Computed values

DFT-HSE06 run on Al4In2P5Sb (P3m1), neutral In self-interstitial (In_i), calculated in a cell of 36 atoms finished: calculated widest DOS gap near the Fermi level E_F = 1.031 eV, calculated energy gap between occupied and unoccupied states = 0.000 eV
rVV10 run on CuAsF5 (C2/c) (remark: not the ground state) finished: magnetic moment = 0.14 Bohr magnetons per atom
DFT-r2SCAN run on Al3NiHf2 (R-3m), Mn at the Hf position (MnHf), on 1 of 8 sublattice sites (remark: doubtful) finished: spin polarisation of the electronic states near the Fermi level = -4.36 %
SG4 run on TaSn4S5Se5 (Cm), sheet, 1 layer (remark: doubtful: it includes the strain energy of another functional's geometry) finished: heat of formation = -0.47 eV atom⁻¹